Computed values

Pt₂LaGeSi, thin (010)-oriented layer, approximately 11 Å in thickness, {100}-oriented with respect to the parent tetragonal axes by DFT-PBEsol => density of states within about 0.2 eV of the Fermi level 0.454 states/eV per atom
Co2ZnSn in P4/mmm by DFT-PBE => density of states within about 0.2 eV of the Fermi level 0.591 states/eV per atom, mean Fermi velocity 2.957 10⁵ m/s, spin polarisation near the Fermi level 17.79 %, largest spin moment on one atom 0.257 μB
InSbTe₃ in R3m, no. 160, isolated sheet, 3-layer slab by DFT (LDA) (remark: doubtful) => density of states within about 0.2 eV of the Fermi level 0.155 states/eV per atom
CuTiSb(112̄0) in P6₃/mmc, no. 194, 9.0 Å thick film by DFT-PBE => density of states within about 0.2 eV of the Fermi level 1.099 states/eV per atom
Al₄Cu₂Ni(112̄0) in R3m, no. 160, 5.5 Å thick film by r2SCAN+rVV10 (remark: doubtful) => density of states within about 0.2 eV of the Fermi level 0.500 states/eV per atom
CdCu₂Li(101̄0) in P6₃/mmc, no. 194, 7.3 Å thick film by DFT-PBE => density of states within about 0.2 eV of the Fermi level 0.383 states/eV per atom
Ni₂YP₂ in I4/mmm, no. 139 by DFT-PBEsol => density of states within about 0.2 eV of the Fermi level 0.298 states/eV per atom
VO₂, thin (100)-oriented layer, ≈9-Å-thick layer by AM05 => density of states within about 0.2 eV of the Fermi level 0.429 states/eV per atom, spin polarisation near the Fermi level 89.96 %, largest spin moment on one atom 1.333 μB
HfSeTe in P3m1, no. 156, isolated sheet, 4-layer slab by DFT (LDA) => density of states within about 0.2 eV of the Fermi level 0.227 states/eV per atom
MoP in P-6m2 by DFT-PBEsol => density of states within about 0.2 eV of the Fermi level 0.406 states/eV per atom, mean Fermi velocity 6.037 10⁵ m/s
body-centered cubic Nb(001), 9.9 Å thick film by rev-vdW-DF2 => density of states within about 0.2 eV of the Fermi level 1.062 states/eV per atom
ZrHfSe₂Te₂ in P2/m, no. 10, isolated sheet, 4-layer slab by PBE+D3(BJ) => density of states within about 0.2 eV of the Fermi level 0.197 states/eV per atom